Computed values

At the revPBE level, the (001) facet of face-centered cubic palladium (film 7.8 angstroms in thickness) shows a work function of 4.93 eV. In the lab, Pd (fcc (A1), Fm-3m) shows a work function of 4.99 eV.
According to LDA, the (100) surface of PdPt (P4/nmm) (5.5 Å film) has a work function of 5.58 eV.
According to PBEsol, the (11-20) facet of ZrTiN2 (P-6m2) (film 6.1 angstroms in thickness) has a work function of 3.58 eV.
At the LDA level, the (10-10) facet of anti-CdI2-type dititanium oxide (film 7.7 angstroms in thickness) shows a work function of 3.36 eV.